Simulation summary

Formula	Space group	Method	Volume [Å³ per atom]
Al2B3P4As	Cm, No. 8	MACE-MPA-0 (machine-learned potential)	15.3
Fe4RhPd4 intermetallic	I4/mmm, No. 139	PET-OMat-S (machine-learned potential)	13.9
Zr2Pt12CuAg intermetallic	I4/mmm, No. 139	PET-OMAD-S (machine-learned potential)	15.3
Lu2SiGeO7	Cm, No. 8	r2SCAN-L	13.1